DFT results

- Mg substituting for Mo at the (112)[1-10] symmetric tilt grain boundary in C11b MoSi2, 1.22 solute atoms per nm²: r2SCAN nearest-neighbor Mg-Si distance (shortest) 2.66 Å, extra boundary-normal displacement of the grains compared with the clean boundary (positive = expansion) 0.09 Å